| compound | symmetry | system | method | remark | result |
|---|---|---|---|---|---|
| AgTaS2 | P63/mmc | neutral Ta vacancy defect, supercell size: 32 atoms | GGA-PBEsol | doubtful: the moment doesn't fit the electron count, so bands are partly filled on this k-mesh | total magnetization of the cell 0.536 Bohr magnetons; maximum local spin moment 0.049 Bohr magnetons |
| SO3 | P21/c | H dopant on an O site (site 1 of 3), site fraction 1/24 | LMBJ | - | total magnetization of the cell 1 Bohr magnetons; maximum local spin moment 0.248 Bohr magnetons |
| Mn3TeO8 | C2/m | N dopant on an O site (site 1 of 3), dopant: N, 4.17% | HSE | not the ground state | total magnetization of the cell 32 Bohr magnetons; maximum local spin moment 3.469 Bohr magnetons |
| thortveitite-type Sc2Si2O7 | - | Na dopant on a Sc site, site fraction 1/6 | GGA-PBEsol | doubtful: the cell isn't fully relaxed | total magnetization of the cell 2 Bohr magnetons; maximum local spin moment 0.244 Bohr magnetons |
| scheelite-type VLuO4 | - | Pb dopant on a vanadium site, site fraction 1/4 | r2SCAN+rVV10 | - | total magnetization of the cell 1 Bohr magnetons; maximum local spin moment 0.185 Bohr magnetons |
| 2H-MoSe2 | P63/mmc | Ca substituting for Mo, 12.5% Ca | r2SCAN+D3(BJ) | doubtful: the moment doesn't fit the electron count, so bands are partly filled on this k-mesh | total magnetization of the cell 2.312 Bohr magnetons; maximum local spin moment 0.534 Bohr magnetons |
| Sr2AlNbO6 | Fm-3m | Cr substituting for Nb, 1 in 4 | r²SCAN | - | total magnetization of the cell 1 Bohr magnetons; maximum local spin moment 1.118 Bohr magnetons |
| CoCs2S2F | P-3m1 | Ba dopant on a Cs site, site fraction 1/8 | MS0 | doubtful: the run may have ended in a false, metastable or unconverged electronic or spin state | total magnetization of the cell 1 Bohr magnetons; maximum local spin moment 1.249 Bohr magnetons |
| Nb2TiZnO8 | P2 | neutral O vacancy defect (site 2 of 4), supercell size: 24 atoms | mBEEF | - | total magnetization of the cell 2 Bohr magnetons; maximum local spin moment 0.719 Bohr magnetons |
| CrIr2Rh | I-4m2 | neutral Ir vacancy (site 1 of 2), 32-atom cell | vdW-DF-cx | doubtful | total magnetization of the cell 9.83 Bohr magnetons |
| fergusonite TaYO4 | C2/c | C dopant on an O site (3-fold site), dopant: C, 3.12% | GGA-PBEsol | - | total magnetization of the cell 2 Bohr magnetons; maximum local spin moment 0.927 Bohr magnetons |
| In4P3As | P3m1 | Sn substituting for In (site 4 of 8), 1 in 24 | r2SCAN0 | doubtful: the k-mesh, or the interpolation on it, may be too coarse | total magnetization of the cell 0.000 Bohr magnetons; maximum local spin moment 0.000 Bohr magnetons |
| MoSrN3 | P1 | Ta dopant on a Mo site (site 1 of 2), site fraction 1/6 | TASK | - | total magnetization of the cell 1 Bohr magnetons; maximum local spin moment 0.302 Bohr magnetons |
| KNa2BiBr6 | R3 | neutral K interstitial, 30-atom cell | GGA-PBEsol | - | total magnetization of the cell 1 Bohr magnetons; maximum local spin moment 0.396 Bohr magnetons |
| TiMnO4 | P2/c | neutral Ti vacancy, 24-atom cell | BEEF-vdW | not the ground state | total magnetization of the cell 7.999 Bohr magnetons; maximum local spin moment 2.356 Bohr magnetons |
| half-Heusler PtTiGe | F-43m | Lu dopant on a Pt site, dopant: Lu, 6.25% | HLE16 | doubtful: the cell's symmetry or starting geometry may have kept it from a lower structure | total magnetization of the cell 3.001 Bohr magnetons; maximum local spin moment 1.542 Bohr magnetons |